Computed values

| Compound | Symmetry | System | Theory | Remark | Result | measured |
|---|---|---|---|---|---|---|
| In3AlP2As2 | Cm | - | DFT-PBEsol | - | effective mass of electrons 0.05 mₑ | - |
| TiWO5 | I4mm | - | DFT (LDA) | - | computed bandgap energy 0.6 eV | - |
| LaBiGa2O6 | P4/mmm | at 3 GPa | PET-OMat-S (machine-learned potential) | - | volume per atom 12 Å^3/atom | - |
| magnesium oxide | - | - | GW (G₀W₀@PBE) | - | computed Eg (direct) 7.217 eV | band gap = 7.8 eV (rock-salt, approximate) |
| CuV2Se4 | Fd-3m | on the lattice of CuCr2Se4 | DFT (LDA) | - | net magnetization 0.4 μ_B/atom | - |
| BaMnGe | P4/nmm | -2.4% biaxial strain in the (001) plane | DFT-r2SCAN | - | net magnetization 0.0 μ_B/atom | - |
| O3-NaVO2 | - | +3% biaxial strain in the (001) plane, other dimensions held | DFT-PBE | not the ground state | net magnetization 0.5 μ_B/atom | - |
| SnGe3O8 | C2/m | +1% uniaxial strain along [001] | DFT-PBEsol | - | hole effective mass mh* harmonically averaged over directions 1.347 mₑ | - |
| zinc thiogallate | P-42m | - | PBEsol+D3(BJ) | - | ΔEf -0.8 eV atom⁻¹ | - |
| In2Al5As7 | I-4m2 | - | DFT-PBEsol | - | lattice constant a 4.099 Å; c-axis length 40.52 Å; crystallographic density Dx 4.337 g cm⁻³; average nearest-neighbor distance 2.489 Å | - |
| InGa4AlN6 | P3m1 | - | MACE-MPA-0 (machine-learned potential) | - | second-order elastic constant C44 70.40 GPa | - |
| Cu3Co | Fm-3m | - | EAM (force field) | not the ground state | lowest Γ-point phonon frequency excluding acoustic modes (imaginary reported as negative) 185.1 cm-1 | - |
| La2TaSbO8 | Cm | +1% biaxial strain in the (010) plane | DFT-r2SCAN | - | effective mass of electrons 1.40 mₑ | - |
| HfPt3S8 | C2/m | - | DFT-PBEsol | doubtful: it includes the strain energy of another functional's geometry | ΔEf -0.7 eV atom⁻¹ | - |
| AlNbO2Se2 | Cmmm | - | TPSS | doubtful: it includes the strain energy of another functional's geometry | ΔEf -1.4 eV atom⁻¹ | - |
| Cu4GaTaO8 | I-4m2 | - | AM05 | - | net magnetization 0.3 μ_B/atom | - |
| disilicon dinitride oxide | Cmc2_1 | - | DFT-PBE | - | ΔEf -1.6 eV atom⁻¹ | formation enthalpy = -887.5 kJ/mol (sinoite, 298.15 K) |
| K4CdP2 | R-3m | - | DFT-PBE | - | effective mass of electrons 0.27 mₑ | - |
| MoW3Te8 | Pm | -1.2% uniaxial strain along [100] | PBE+D3(BJ) | - | distance from Te to its farthest first-shell neighbor 2.802 Å; mean transverse strain ε_trans 0.458 % | - |
| 1T-niobium diselenide | - | - | GFN1-xTB (tight binding) | - | lowest Γ-point phonon frequency excluding acoustic modes (imaginary reported as negative) 102.3 cm-1 | - |
| cadmium metaarsenate | P-31m | - | HSE06@PBE | - | computed Eg (direct) 3.934 eV | - |
| Bi3Sb | Cm | +0.75% uniaxial strain along [100] | optB88-vdW | doubtful | density of states within about 0.2 eV of the Fermi energy 0.089 states/eV per atom | - |
| ordered Si1.5Ge0.5C | I-4m2 | -0.8% uniaxial strain along [110] | vdW-DF | - | density of states within about 0.2 eV of the Fermi energy 0.191 states/eV per atom | - |
| HfTi2VS8 | P2/m | - | DFT-PBE | doubtful: it includes the strain energy of another functional's geometry | ΔEf -1.1 eV atom⁻¹ | - |
| Ti4V3N7 | C2/m | - | DFT (LDA) | - | ΔEf -1.9 eV atom⁻¹ | - |
| ZrTa7C8 | P2/m | - | DFT-r2SCAN | - | lattice constant a 5.504 Å; b-axis length 3.179 Å; c-axis length 10.54 Å; crystallographic density Dx 13.30 g cm⁻³; average nearest-neighbor distance 2.234 Å; conventional unit cell angle β 100.0 deg | - |
| TiSn3S8 | Pm | - | PBE+D3(BJ) | doubtful | density of states within about 0.4 eV of the Fermi energy 0.124 states/eV per atom | - |
| TaMnPtAl | F-43m | - | WC | - | density of states within about 0.2 eV of the Fermi energy 0.788 states/eV per atom; ⟨vF⟩ 2.517 10⁵ m/s; near-EF spin polarization 36.01 %; highest spin moment of any atom 0.584 μ_B | - |
| MnZnPI | Cm | +0.75% biaxial strain in the (010) plane | DFT-PBE | - | density of states within about 0.4 eV of the Fermi energy 0.170 states/eV per atom; highest spin moment of any atom 3.915 μ_B; energy relative to the unstrained structure 0.337 meV per atom; ⟨σ∥⟩ (tension positive) 0.352 GPa | - |
| ZrTi2N3 | P-3m1 | at 5 GPa | DFT-PBEsol | - | lattice constant a 3.042 Å; c-axis length 7.453 Å; crystallographic density Dx 6.366 g cm⁻³; average nearest-neighbor distance 2.132 Å; shortest Zr–neighbor distance in the first coordination shell 2.229 Å; distance from Zr to its farthest first-shell neighbor 2.229 Å | - |
| BaZrTe3 | Pnma | - | PET-OMAD-S (machine-learned potential) | - | lowest Γ-point phonon frequency excluding acoustic modes (imaginary reported as negative) 31.23 cm-1 | - |
| PbSi5C6 | P3m1 | - | RPBE | doubtful: it includes the strain energy of another functional's geometry | ΔEf 0.2 eV atom⁻¹ | - |